DFT results

With DD-r2SCAN, we obtain for the Zn_Ga–Cd_Ga center in wurtzite gallium nitride (net spin moment: 1 μB for charge -1, 0 μB for charge -2, metastable defect configuration for charge -2) (remark: the pair isn't bound at some charges; from an extrapolated curve; such barriers missed their lab check, and real ones can be far lower) a classical capture barrier from the configuration-coordinate curves (hole capture at charge -2) of 1.25 eV.
Calculations on an O atom (neighbours Ga at 1.82 Å (which has 4 O), Zn at 1.94 Å (4 O), Zn at 1.96 Å (4 O)) in amorphous Ga-Zn-O with Ga:Zn = 1:2 (pristine, quenched model 4, 1 eV broadening, energies calibrated against the measured ZnO peak) with LAK with a full core hole on r2SCAN geometries (remark: such values missed their lab check; a learned potential made the glass) yield an onset of the O K-edge absorption (where the cross-section reaches 0.25 Mb) of 531.80 eV, a centroid of the O K-edge absorption (over 528 to 548 eV) of 538.59 eV, a peak energy of the O K-edge absorption (1st of 3 peaks) of 534.0 eV, a peak energy of the O K-edge absorption (2nd of 3 peaks) of 538.8 eV and a peak energy of the O K-edge absorption (3rd of 3 peaks) of 541.9 eV.
With transition-state theory with Eckart tunneling on PBE0-D3(BJ)//ωB97X-D3(BJ), we obtain for the oxygen-transfer redox reaction Rh(CH2CHCH2)(CO)2(g) + N2O(g) → RhO(CH2CHCH2)(CO)2(g) + N2(g) (remark: the same calculation in ωB97M-V missed its lab check on rates; part of the path wasn't followed, so the barrier may be higher; a far lower saddle may exist) a log10 of the rate constant in cm³ molecule⁻¹ s⁻¹ (100 °C, high-pressure limit) of -41.1, a log10 of the rate constant in cm³ molecule⁻¹ s⁻¹ (200 °C, high-pressure limit) of -35.1, a log10 of the rate constant in cm³ molecule⁻¹ s⁻¹ (300 °C, high-pressure limit) of -31.2 and a log10 of the rate constant in cm³ molecule⁻¹ s⁻¹ (400 °C, high-pressure limit) of -28.4.
With HISS + one-dimensional multiphonon theory with HSE06 coupling, we obtain for the Mg_Si–B_C center in 4H-silicon carbide in P63mc (Si at the h site, C at the k site, total moment 2 μB for q = +1 and 1 μB for q = 0, metastable geometry for q = +1) (remark: one charge is never the lowest (negative U); from an extrapolated curve; such values missed their lab check badly, and real capture can be far faster) a direct multiphonon capture cross-section at 300 K (hole capture at charge 0) of 6.3e-15 cm².